Simulation summary

In2GaAl2As5 (R3m) was studied in LDA (remark: doubtful: it includes the strain energy of another functional's geometry), where its formation energy from the elements equals -0.31 eV atom⁻¹.